{"formula": "K₂Zn₂O₃", "sg": "P2₁/c, monoclinic", "case": "F interstitial", "xc": "r2SCAN, against HSE06's band edges", "EC − ED [eV]": 1.84, "acceptor ionization energy [eV]": 1.31, "trap depth of the deepest defect level, relative to the nearest band edge [eV]": 1.31}
{"formula": "Mg4CdTe5", "sg": "P3m1", "case": "Y on Cd's site", "xc": "r2SCAN+rVV10, against HSE06's band edges", "EC − ED [eV]": 0.20, "acceptor ionization energy [eV]": 2.30, "trap depth of the deepest defect level, relative to the nearest band edge [eV]": 0.20}
{"formula": "YBiO₃", "sg": "R3c, rhombohedral", "case": "S interstitial", "xc": "r2SCAN, against HSE06's band edges", "EC − ED [eV]": 2.41, "acceptor ionization energy [eV]": 2.31, "trap depth of the deepest defect level, relative to the nearest band edge [eV]": 2.00}
{"formula": "Zn₂GaPN₄", "sg": "I4̄, tetragonal", "case": "Mn replacing Ga", "xc": "r2SCAN, against HSE06's band edges", "EC − ED [eV]": 2.52, "acceptor ionization energy [eV]": 2.02, "trap depth of the deepest defect level, relative to the nearest band edge [eV]": 1.86, "defect-related photoluminescence (PL) peak energy [eV]": 1.47, "defect capture barrier Eb (classical) [eV]": 0.97}
{"formula": "AgIn₂AsS₂", "sg": "I4̄m2, tetragonal", "case": "Br interstitial", "xc": "r2SCAN+rVV10, against HSE06's band edges", "EC − ED [eV]": 0.15, "acceptor ionization energy [eV]": 0.65, "trap depth of the deepest defect level, relative to the nearest band edge [eV]": 0.15}
{"formula": "rhombohedral BiAlO₃", "case": "interstitial Bi", "xc": "r2SCAN, against HSE06's band edges", "EC − ED [eV]": 0.28, "acceptor ionization energy [eV]": 3.86, "trap depth of the deepest defect level, relative to the nearest band edge [eV]": 1.49}
{"formula": "GeAsSe", "sg": "Pnna, orthorhombic", "case": "S interstitial", "xc": "r2SCAN+rVV10, against HSE06's band edges", "EC − ED [eV]": 1.70, "acceptor ionization energy [eV]": 2.14, "trap depth of the deepest defect level, relative to the nearest band edge [eV]": 0.57}
{"formula": "Ba6Ge2O", "sg": "P21/c", "case": "interstitial Cd", "xc": "r2SCAN, against HSE06's band edges", "EC − ED [eV]": 0.33, "trap depth of the deepest defect level, relative to the nearest band edge [eV]": 0.02}